First-principles data

Calculations on a neutral Al vacancy in Ga2AlN2P [P63mc] (36-atom cell, from the pure elements) with r2SCAN meta-GGA yield a defect formation energy of 5.15 eV.
With r2SCAN meta-GGA, we obtain for a neutral O vacancy (next to 3 Li, 1 Mg and 2 Ru) in Li2MgRuO4 [P2/m] (32-atom cell, from the pure elements) a defect formation energy of 3.89 eV.
With r2SCAN meta-GGA, we obtain for a neutral Se vacancy in Pd2AgSe4 [Fd-3m] (56-atom cell, from the pure elements) (remark: doubtful) a defect formation energy of 1.24 eV.
Calculations on the neutral Pd_{i} defect in Pd2SrSiAs [No. 107] (25-atom supercell, referenced to the pure elements) with optPBE-vdW (remark: doubtful: it includes the strain energy of another functional's geometry) yield a defect formation energy of 2.04 eV.
Calculations on the neutral v_{N} defect (site 2 of 3) in In4N3P [No. 156] (32-atom supercell, referenced to the pure elements) with r²SCAN+SOC (remark: doubtful: it includes the strain energy of another functional's geometry) yield a defect formation energy of 1.65 eV.
With r2SCAN meta-GGA, we obtain for the neutral Cr_{Nb} defect (next to 5 N) in Cr4Nb4CN3 [No. 38] (24-atom supercell, referenced to the pure elements) (remark: doubtful: the cells may be in different spin or electronic states, so their differences needn't come from the stated change) a defect formation energy of 0.69 eV.
Calculations on the neutral v_{S} defect (site 2 of 3) in Ca6S5 [No. 12] (33-atom cell, S-rich growth conditions) with r²SCAN+D4 yield a defect formation energy of 5.50 eV.
Calculations on the neutral C_{i} defect in V2Ti4C3N3 [No. 156] (48-atom supercell, referenced to the pure elements) with DFT (PBEsol) yield a defect formation energy of 5.47 eV.
Calculations on the neutral v_{Ga} defect (site 2 of 3) in Ga4Zn3PdBa2 [No. 115] (30-atom supercell, referenced to the pure elements) with r2SCAN meta-GGA yield a defect formation energy of 0.94 eV.
Calculations on the neutral Zn_{Mg} defect in ordered Mg0.5Zn0.5Ga2O4 [No. 160] (56-atom supercell, referenced to the pure elements) with optB88-vdW (remark: doubtful: it includes the strain energy of another functional's geometry) yield a defect formation energy of 3.33 eV.
With DFT-LDA, we obtain for a neutral Ge-on-Si antisite (site 4 of 4) in Ge7Si4C [Cm] (36-atom cell, from the pure elements) (remark: doubtful: it includes the strain energy of another functional's geometry) a defect formation energy of -0.07 eV.
Calculations on a neutral Se-on-Te antisite (site 3 of 6) in Mo4SSeTe6 [Cm] (24-atom cell, from the pure elements) with HSE06 hybrid DFT (remark: doubtful: it includes the strain energy of another functional's geometry) yield a defect formation energy of -0.60 eV.
With DFT (PBEsol), we obtain for the neutral Sc_{Te} defect in Sc10Ge3Te3 [No. 189] (32-atom supercell, referenced to the pure elements) a defect formation energy of 3.49 eV.
Calculations on the neutral Ge_{Nb} defect in Mn3Nb2Ge [No. 166] (24-atom supercell, referenced to the pure elements) with DFT-LDA (remark: doubtful: it includes the strain energy of another functional's geometry) yield a defect formation energy of 1.28 eV.
With DFT (PBEsol), we obtain for the neutral v_{Al} defect (site 2 of 2) in Al2Ti [No. 194] (36-atom cell, Ti-rich growth conditions) a defect formation energy of 0.44 eV.
With PET-OMat-S (machine-learned potential), we obtain for the neutral Va_{Pd} defect (site 3 of 5) in Pd14VSc [No. 123] (32-atom supercell, referenced to the pure elements) a defect formation energy of 1.48 eV.